Compound  System  Functional  Remark  Average bond length for the stretching mode [Å]
α-cristobalite SiO2(101) with 4.9 single silanols per nm²  band of the symmetric C-H stretch of CH3 bonded to C (6 modes per cell) at the reacting site after the step O-H* + Mo(NtBu)2(NMe2)2 → O-Mo(NtBu)2(NMe2)* + HNMe2, 1.6 nm² cell  rev-vdW-DF2  the product may have lower forms  1.102